We ran r2SCAN+rVV10 on rubidium tetrafluoroborate in Cmcm and found that its density is 2.75 g/cm^3 and its cohesive energy per atom is 5.03 eV per atom.